DFT results

VW₃CN₃ (Amm2)
functional: MACE-MPA-0 (machine-learned potential)
lowest optical phonon at the zone centre (negative if imaginary): 116.6 cm⁻¹

Rb₂VCl₃F (Immm), uniaxial strain ∥ [001]: +2.4%
functional: r2SCAN
remark: not the ground state
calculated band gap: 1.32 eV

SnSi₃CGe₃ (Pmm2)
functional: PET-MAD-S 1.6 (machine-learned potential)
formation energy: 0.18 eV per atom

TiRhCu₂ (I4/mmm)
functional: LDA
volume: 12.4 Å³ per atom

rhombohedral Ni3Se2 (R32)
functional: PBEsol
resistivity times mean free path, ρλ (along c): 18.69 10⁻¹⁶ Ω m²

Hf₄Sn₂Bi₃Sb₃ (Fmm2)
functional: AM05
volume: 24.2 Å³ per atom

Ag2CdO4 (I41/a)
functional: evGW@r2SCAN
calculated smallest direct gap: 2.168 eV

Mg₂Cd₄S₃Se₃ (P3m1), ε_biax = +2% in the (0001) plane
functional: r2SCAN
volume: 26.8 Å³ per atom